- Al(CH3)Cl(a) → Al(CH3)(a) + Cl(a) on Al3Sc(111)-Al/Sc: optB88-vdW//rev-vdW-DF2 (remark: the same calculation in rev-vdW-DF2 missed its lab check) forward activation barrier from the adsorbed reactant 0.20 eV
- Si(100)-(2×1) with 0.5 ML OH and 0.5 ML H, one of each per dimer, every OH on the same side of the dimer row, reaction O-H* + O-AlCl2* → (O)2AlCl* + HCl (later ligand exchange; following O-H* + AlCl3 → O-AlCl2* + HCl; the grafted Al is bonded to one O and one OH of the surface), 1.18 nm² cell: r2SCAN+rVV10 transition-state interatomic distance of the H–Cl bond made in the reaction 1.33 angstrom, TS bond length of the O–H bond that is cleaved 1.81 angstrom, TS bond length of the Al–Cl bond that is cleaved 2.45 angstrom, lower limit of the transition-state imaginary frequency 172 cm-1